Simulation summary

formula  symmetry  system  method  remark  result
MgCN$_{2}$ (magnesium cyanamide)  R$\bar{3}$m, no. 166  uniaxial strain ε = +3% along [0001]  GGA-PBEsol  -  volume 11.0 Å^3/atom
Cs2NiBr5  I4mm  -  GGA-PBEsol  without LO-TO splitting  highest-frequency Γ mode without LO–TO splitting 282 cm⁻¹
In$_{5}$Al$_{2}$As$_{5}$Bi$_{2}$  R3m, no. 160  -  HSE06 hybrid DFT  -  calculated energy gap 0.00 eV
Ti$_{6}$C  Cmmm, no. 65  -  r2SCAN meta-GGA  -  intrinsic resistivity at 300 K 68.8 micro-ohm cm
Rb2TeO3  P321  on the lattice of Cs2TeO3  DD-r2SCANH  -  calculated direct gap E$_{g}$,dir 6.868 eV
HfWB$_{2}$  Amm2, no. 38  -  PET-OMAD-S (machine-learned potential)  -  K$_{0}$ 249 GPa
RbPS2  Cc  -  GGA-PBEsol  -  calculated energy gap 1.79 eV
KGdPo$_{2}$  P6$_{3}$/mmc, no. 194  -  GGA-PBEsol  -  calculated energy gap 0.47 eV